NiFeS4 (space group P21/c) / r2SCAN meta-GGA / formation energy from the elements: -0.46 eV atom⁻¹
BaGa(BO3)F2 (space group P63/m) / r2SCAN meta-GGA / calculated smallest valence-to-conduction band separation at the same k-point: 6.40 eV
Sc4BiS2 (space group Cmcm), (130) surface / r2SCAN+rVV10 / vacuum work function: 3.40 eV
In2V2O7 (space group C2/m) / r2SCAN+rVV10 / bulk modulus B0: 151 GPa
(11-20)-oriented SrZnOSe surface (space group P63mc) / r2SCAN meta-GGA / surface energy γ: 0.65 J m-2
EuGeBr (space group P-3m1) / r2SCAN+rVV10 / theoretical density: 5.92 g cm⁻³ / ΔE vs. competing phases: 56 meV atom⁻¹ / atomization energy per atom: 4.07 eV atom⁻¹ / total density of states (TDOS) at EF: 0.22 per eV per atom
Tl3ErSe3 (space group R-3), neutral Se vacancy, Se-rich / r2SCAN meta-GGA / formation energy: 3.21 eV
double perovskite Ba2CaTeO6 / HSEsol / formation energy from the elements: -2.54 eV atom⁻¹
β-aluminium titanate (space group Cmcm) / HSE06, of the electrons alone, at long wavelengths / optical index n: 1.905 / optical birefringence: 0.090 [expt.: refractive index 2.04 (orthorhombic, at 589 nm, greatest principal value)]
(21-31)-oriented La3MgAlS7 surface (space group P63) / r2SCAN meta-GGA / surface energy γ: 0.77 J m-2
Pb15SbSe16 (space group Im-3m) / r2SCAN+rVV10 / bulk modulus B0: 55 GPa
KNbB2O6 (space group Pmn21) / HSE06+D3 / calculated band-gap energy: 5.05 eV